gas-phase dissociation GaMe2(SMe)⁻ → GaMe2⁻ + SMe by ωB97M-V//ωB97X-D3(BJ) (remark: not checked against measurements) → ΔE$_{diss}$(0 K) 2.69 eV
the gas-phase dissociation RuF2Cl⁻ → RuFCl⁻ + F by ωB97M-V//ωB97X-D3(BJ) (remark: not checked against measurements) → ΔE$_{diss}$(0 K) 4.18 eV
TaO + I⁺ dissociation channel of isolated TaOI⁺ by ωB97M-V//ωB97X-D3(BJ) (remark: not checked against measurements; includes a large, rough spin-orbit shift) → ΔE$_{diss}$(0 K) 5.32 eV
gas-phase dissociation Ta(NMe2)4⁺ → Ta(NMe2)3⁺ + NMe2 by ωB97M-V//ωB97X-D3(BJ) (remark: not checked against measurements) → ΔE$_{diss}$(0 K) 4.19 eV
gas-phase dissociation InCl2(SMe)⁻ → InCl2 + SMe⁻ by ωB97M-V//ωB97X-D3(BJ) (remark: not checked against measurements) → ΔE$_{diss}$(0 K) 2.98 eV
WOBr⁻ + O dissociation channel of isolated WO$_{2}$Br⁻ by ωB97M-V//ωB97X-D3(BJ) (remark: not checked against measurements; a ground state's spin is unsure) → ΔE$_{diss}$(0 K) 7.61 eV
NH$_{2}$⁻ + WCl$_{4}$ fragmentation channel of gas-phase WCl$_{4}$(NH$_{2}$)⁻ by ωB97M-V//ωB97X-D3(BJ) (remark: not checked against measurements) → ΔE$_{diss}$(0 K) 5.50 eV
gas-phase dissociation i-Si4H10⁻ → Si(SiH3)3 + H⁻ by ωB97M-V//ωB97X-D3(BJ) (remark: not checked against measurements) → ΔE$_{diss}$(0 K) 2.87 eV
gas-phase dissociation ZnMe(NCO)⁻ → Zn(NCO) + CH3⁻ by ωB97M-V//ωB97X-D3(BJ) (remark: not checked against measurements) → ΔE$_{diss}$(0 K) 3.53 eV
the gas-phase dissociation CBrI2⁻ → CI2⁻ + Br by ωB97M-V//ωB97X-D3(BJ) (remark: not checked against measurements) → ΔE$_{diss}$(0 K) 2.59 eV
gas-phase dissociation SiMe3(iBu)⁺ → SiMe3 + iBu⁺ (rearranged) by ωB97M-V//ωB97X-D3(BJ) (remark: not checked against measurements) → ΔE$_{diss}$(0 K) 1.49 eV
gas-phase dissociation ZrCp(OH)⁻ → ZrCp + OH⁻ by ωB97M-V//ωB97X-D3(BJ) (remark: not checked against measurements; a ground state's spin is unsure) → ΔE$_{diss}$(0 K) 4.17 eV
SiH$_{2}$(NiPr$_{2}$) + H⁺ dissociation channel of isolated SiH$_{3}$(NiPr$_{2}$)⁺ by ωB97M-V//ωB97X-D3(BJ) (remark: not checked against measurements) → ΔE$_{diss}$(0 K) 9.57 eV
PtO + Br⁺ dissociation channel of isolated PtOBr⁺ by ωB97M-V//ωB97X-D3(BJ) (remark: not checked against measurements) → ΔE$_{diss}$(0 K) 4.25 eV
SiClBrI⁺ → SiClBr⁺ + I (gas phase) by ωB97M-V//ωB97X-D3(BJ) (remark: not checked against measurements) → ΔE$_{diss}$(0 K) 3.18 eV
the gas-phase dissociation OsO4⁻ → OsO3 + O⁻ by ωB97M-V//ωB97X-D3(BJ) (remark: not checked against measurements; unsure, as CCSD(T) disagrees) → ΔE$_{diss}$(0 K) 5.06 eV
F⁻ + Ti(NH$_{2}$) dissociation channel of isolated TiF(NH$_{2}$)⁻ by ωB97M-V//ωB97X-D3(BJ) (remark: not checked against measurements) → ΔE$_{diss}$(0 K) 3.84 eV
loss of NCO from gas-phase ScCl$_{2}$(NCO)⁺ to form ScCl$_{2}$⁺ by ωB97M-V//ωB97X-D3(BJ) (remark: not checked against measurements) → ΔE$_{diss}$(0 K) 1.68 eV
gas-phase dissociation Pt(MeCp)Me3⁻ (rearranged) → Pt(MeCp)Me2⁻ + CH3 by ωB97M-V//ωB97X-D3(BJ) (remark: not checked against measurements) → ΔE$_{diss}$(0 K) 0.87 eV
gas-phase dissociation AlH(OtBu)⁻ → AlH + OtBu⁻ by ωB97M-V//ωB97X-D3(BJ) (remark: not checked against measurements) → ΔE$_{diss}$(0 K) 2.77 eV
gas-phase dissociation Si(OH)(OEt)⁺ → Si(OEt) + OH⁺ by ωB97M-V//ωB97X-D3(BJ) (remark: not checked against measurements) → ΔE$_{diss}$(0 K) 9.66 eV
gas-phase dissociation InMe2(OPh)⁺ → InMe2 + OPh⁺ by ωB97M-V//ωB97X-D3(BJ) (remark: not checked against measurements) → ΔE$_{diss}$(0 K) 4.33 eV
gas-phase dissociation Ru(allyl)Br(CO)⁺ → Ru(allyl)Br + CO⁺ by ωB97M-V//ωB97X-D3(BJ) (remark: not checked against measurements) → ΔE$_{diss}$(0 K) 7.86 eV
gas-phase dissociation BeH2⁺ (in loosely held pieces) → BeH + H⁺ by ωB97M-V//ωB97X-D3(BJ) (remark: not checked against measurements) → ΔE$_{diss}$(0 K) 7.08 eV